Computed values

compound	space group	system	method	result
BaNi2SnSb	P4/nmm, #129	point defect Mg_Sn, 10% Mg-doped	DFT-PBEsol	near-Fermi-level density of states (DOS, window half-width ≈ 0.4 eV) 0.726 states/eV per atom
Ca2LaIn9	P4/mmm, #123	point defect Sc_Ca, 1 of 4 replaced	DFT-r2SCAN	near-Fermi-level density of states (DOS, window half-width ≈ 0.4 eV) 0.471 states/eV per atom
Ni5In3Sn2	Cmcm	(110) surface, 7.9 Å film	r²SCAN+rVV10	near-Fermi-level density of states (DOS, window half-width ≈ 0.2 eV) 0.560 states/eV per atom
Nb2VC2	C2/m, #12	(001) surface plane, film thickness 22.1 Å	HISS	near-Fermi-level density of states (DOS, window half-width ≈ 0.2 eV) 0.291 states/eV per atom
Pt5NiGe4	Amm2, #38	(010) surface plane, film thickness 3.5 Å	DFT-PBEsol	EA 4.88 eV
Sc2PdCu	Fm-3m	-	DFT-r2SCAN	a-axis lattice constant 6.537 Å
CsNiC2N2Br	I4/mmm, #139	point defect Ni_Br[0], 28 atoms/cell	DFT-HSE06	calculated widest gap in the density of states around EF 1.342 eV; calculated energy separation between the highest filled and lowest empty states 1.342 eV; net spin magnetic moment per cell 5 Bohr magnetons; maximum atom-resolved spin moment 1.718 Bohr magnetons
W2NiP3	C2/m	(100) surface, 6.1 Å film	DFT-PBEsol	vacuum work function 4.64 eV